Q: What does r²SCAN give for Sc₂Li₃Na₃F₁₂ garnet?
A: The 1D u_rms(Na) at 298 K is 0.134 Å, the 1D u_rms(Li) at 298 K is 0.121 Å, the 1D u_rms(Sc) at 298 K is 0.097 Å and the 1D u_rms(F) at 298 K is 0.125 Å.

Q: What does r2SCAN+rVV10 give for Tl₄SiS₄ (Cc)?
A: The 1D u_rms(Tl) at 298 K is 0.190 Å, the 1D u_rms(Si) at 298 K is 0.138 Å and the 1D u_rms(S) at 298 K is 0.167 Å.

Task: estimate the r2SCAN+U result for CaMg6VO8 (P4/mmm).
Answer: 1D u_rms(Ca) at 298 K 0.057 Å, 1D u_rms(Mg) at 298 K 0.069 Å, 1D u_rms(V) at 298 K 0.056 Å and 1D u_rms(O) at 298 K 0.069 Å

Task: estimate the r2SCAN+U result for MgFeGaO4 (Imma).
Answer: 1D u_rms(Mg) at 298 K 0.069 Å, 1D u_rms(Fe) at 298 K 0.065 Å, 1D u_rms(Ga) at 298 K 0.063 Å and 1D u_rms(O) at 298 K 0.069 Å

Task: estimate the r²SCAN result for SnSiO₃ (P2/c).
Answer: 1D u_rms(Sn) at 298 K 0.105 Å, 1D u_rms(Si) at 298 K 0.079 Å and 1D u_rms(O) at 298 K 0.106 Å

Q: What does r²SCAN give for Au₂LaO₄ (C2/c)?
A: The 1D u_rms(La) at 298 K is 0.077 Å, the 1D u_rms(Au) at 298 K is 0.073 Å and the 1D u_rms(O) at 298 K is 0.090 Å.

Q: What does r²SCAN give for defect chalcopyrite CdAl2S4 (I-4)?
A: The 1D u_rms(Cd) at 298 K is 0.121 Å, the 1D u_rms(Al) at 298 K is 0.099 Å and the 1D u_rms(S) at 298 K is 0.106 Å.

Task: estimate the r²SCAN result for Ta₂Mg₃O₈ (Cmce).
Answer: 1D u_rms(Mg) at 298 K 0.075 Å, 1D u_rms(Ta) at 298 K 0.063 Å and 1D u_rms(O) at 298 K 0.082 Å

Task: estimate the r²SCAN result for AuCu3-type In₃Sc (Pm3̄m).
Answer: 1D u_rms(Sc) at 298 K 0.104 Å and 1D u_rms(In) at 298 K 0.104 Å

Task: estimate the r²SCAN result for hexagonal terbium(III) hydroxide (P6₃/m).
Answer: 1D u_rms(Tb) at 298 K 0.075 Å, 1D u_rms(O) at 298 K 0.095 Å and 1D u_rms(H) at 298 K 0.187 Å

Task: estimate the r²SCAN result for RuRhSrO₆ (P312).
Answer: 1D u_rms(Sr) at 298 K 0.095 Å, 1D u_rms(Rh) at 298 K 0.073 Å, 1D u_rms(Ru) at 298 K 0.074 Å and 1D u_rms(O) at 298 K 0.097 Å

Task: estimate the r²SCAN result for PdLa (Cmcm).
Answer: 1D u_rms(La) at 298 K 0.120 Å and 1D u_rms(Pd) at 298 K 0.132 Å

Q: What does r²SCAN give for Co₃ScC (Pm3̄m)?
A: The 1D u_rms(Sc) at 298 K is 0.071 Å, the 1D u_rms(Co) at 298 K is 0.072 Å and the 1D u_rms(C) at 298 K is 0.070 Å.

Q: What does r²SCAN give for RuScCaO₆ (P3̄1c)?
A: The 1D u_rms(Ca) at 298 K is 0.092 Å, the 1D u_rms(Sc) at 298 K is 0.097 Å, the 1D u_rms(Ru) at 298 K is 0.077 Å and the 1D u_rms(O) at 298 K is 0.099 Å.

Task: estimate the r2SCAN+rVV10 result for half-Heusler BiPdCe.
Answer: 1D u_rms(Ce) at 298 K 0.079 Å, 1D u_rms(Pd) at 298 K 0.101 Å and 1D u_rms(Bi) at 298 K 0.080 Å

Q: What does r²SCAN give for double perovskite RuHoSr₂O₆?
A: The 1D u_rms(Sr) at 298 K is 0.088 Å, the 1D u_rms(Ho) at 298 K is 0.061 Å, the 1D u_rms(Ru) at 298 K is 0.053 Å and the 1D u_rms(O) at 298 K is 0.089 Å.

Task: estimate the r2SCAN+U result for PdNi₂O₄ (Cmmm).
Answer: 1D u_rms(Ni) at 298 K 0.068 Å, 1D u_rms(Pd) at 298 K 0.053 Å and 1D u_rms(O) at 298 K 0.071 Å

Task: estimate the r²SCAN result for CrAlPt₂O₈ (Immm).
Answer: 1D u_rms(Pt) at 298 K 0.044 Å, 1D u_rms(Al) at 298 K 0.059 Å, 1D u_rms(Cr) at 298 K 0.052 Å and 1D u_rms(O) at 298 K 0.066 Å

Q: What does r²SCAN give for Cr₄InMgSe₈ (F4̄3m)?
A: The 1D u_rms(Mg) at 298 K is 0.105 Å, the 1D u_rms(In) at 298 K is 0.099 Å, the 1D u_rms(Cr) at 298 K is 0.091 Å and the 1D u_rms(Se) at 298 K is 0.095 Å.

Task: estimate the r²SCAN result for magnesium pyrovanadate (Mg₂V₂O₇) (C2/c).
Answer: 1D u_rms(Mg) at 298 K 0.090 Å, 1D u_rms(V) at 298 K 0.086 Å and 1D u_rms(O) at 298 K 0.118 Å

Task: estimate the r2SCAN+rVV10 result for tetragonal AgI (P4/nmm).
Answer: 1D u_rms(Ag) at 298 K 0.221 Å and 1D u_rms(I) at 298 K 0.186 Å

Q: What does r2SCAN+U give for Na14Mn2O9 (P-3)?
A: The 1D u_rms(Na) at 298 K is 0.109 Å, the 1D u_rms(Mn) at 298 K is 0.086 Å and the 1D u_rms(O) at 298 K is 0.094 Å.

Task: estimate the r²SCAN result for Al₂₃V₄ (P6₃/mmc).
Answer: 1D u_rms(V) at 298 K 0.060 Å and 1D u_rms(Al) at 298 K 0.084 Å

Task: estimate the r²SCAN result for perovskite dysprosium orthogallate.
Answer: 1D u_rms(Dy) at 298 K 0.064 Å, 1D u_rms(Ga) at 298 K 0.059 Å and 1D u_rms(O) at 298 K 0.072 Å

Q: What does r²SCAN give for Ga₆La₄O₁₅ (Ima2)?
A: The 1D u_rms(La) at 298 K is 0.079 Å, the 1D u_rms(Ga) at 298 K is 0.080 Å and the 1D u_rms(O) at 298 K is 0.098 Å.

Task: estimate the r²SCAN result for AuCu3-type Pd₃La.
Answer: 1D u_rms(La) at 298 K 0.081 Å and 1D u_rms(Pd) at 298 K 0.093 Å

Q: What does r²SCAN give for thulium pentaphosphide (TmP₅) (P2₁/m)?
A: The 1D u_rms(Tm) at 298 K is 0.078 Å and the 1D u_rms(P) at 298 K is 0.081 Å.

Task: estimate the r²SCAN result for GdLa₇O₁₂ (I2₁2₁2₁).
Answer: 1D u_rms(La) at 298 K 0.072 Å, 1D u_rms(Gd) at 298 K 0.069 Å and 1D u_rms(O) at 298 K 0.089 Å

Q: What does r2SCAN+rVV10 give for BaMgMnTe3 (Cmcm)?
A: The 1D u_rms(Ba) at 298 K is 0.127 Å, the 1D u_rms(Mg) at 298 K is 0.140 Å, the 1D u_rms(Mn) at 298 K is 0.121 Å and the 1D u_rms(Te) at 298 K is 0.116 Å.

Task: estimate the r2SCAN+U+rVV10 result for VOBr (Pmmn).
Answer: 1D u_rms(V) at 298 K 0.078 Å, 1D u_rms(O) at 298 K 0.084 Å and 1D u_rms(Br) at 298 K 0.120 Å

Q: What does r2SCAN+U give for BiFeB₂O₆ (R3̄)?
A: The 1D u_rms(Bi) at 298 K is 0.078 Å, the 1D u_rms(Fe) at 298 K is 0.068 Å, the 1D u_rms(B) at 298 K is 0.074 Å and the 1D u_rms(O) at 298 K is 0.088 Å.

Task: estimate the r2SCAN+rVV10 result for zinc telluride (ZnTe) (P6₄22).
Answer: 1D u_rms(Zn) at 298 K 0.137 Å and 1D u_rms(Te) at 298 K 0.112 Å